Calculated properties

W2CuAl5 [P4/mmm], +1.6% biaxial strain in the (110) plane, other dimensions held by EAM (force field) → strain energy E_s 6.609 meV atom⁻¹, ⟨σ_∥⟩ (tension positive) 3.833 GPa
W2CoNi intermetallic [Pmmm], +2.25% (001) biaxial strain by SevenNet-0 (machine-learned potential) → strain energy E_s 14.20 meV atom⁻¹, ⟨σ_∥⟩ (tension positive) 7.915 GPa
BaSrHf2O6 (barium strontium hafnium oxide) [P4/mmm], +1% (100) biaxial strain by PET-OMat-S (machine-learned potential) → strain energy E_s 3.165 meV atom⁻¹, ⟨σ_∥⟩ (tension positive) 3.409 GPa
orthorhombic calcium titanium oxide, under uniaxial strain of +0.5% in the [001] direction by WC → strain energy E_s 0.211 meV atom⁻¹, uniaxial stress σ (positive in tension) 1.219 GPa
SnGe5 (tin germanide) [C2/m], +1% (001) biaxial strain by GFN1-xTB (tight binding) → strain energy E_s 1.739 meV atom⁻¹, ⟨σ_∥⟩ (tension positive) 1.075 GPa
Ta6NbC7 (tantalum niobium carbide) [Immm], +0.5% (001) biaxial strain by MACE-MPA-0 (machine-learned potential) → strain energy E_s 1.213 meV atom⁻¹, ⟨σ_∥⟩ (tension positive) 3.431 GPa
t-hafnium dioxide, under +3% shear between [001] and [100] by PW91 → strain energy E_s 0.495 meV atom⁻¹, shear stress τ 0.452 GPa
ordered AlAs0.75Sb0.25 [R3m], +1% (0001) biaxial strain by GFN1-xTB (tight binding) → strain energy E_s 1.671 meV atom⁻¹, ⟨σ_∥⟩ (tension positive) 1.167 GPa